Within r2SCAN, Co2WGa [P4/mmm] is found to have a plasma energy of 4.58 eV, a square root of the mean-square Fermi velocity of 5.82 ×10⁵ m/s, an interconnect figure of merit ρλ of 14.5 ×10⁻¹⁶ Ω m², a min. plasma freq. of 3.94 eV, a largest principal plasma frequency of 4.87 eV and a figure of merit ρλ along the optimal transport axis of 13.3 ×10⁻¹⁶ Ω m².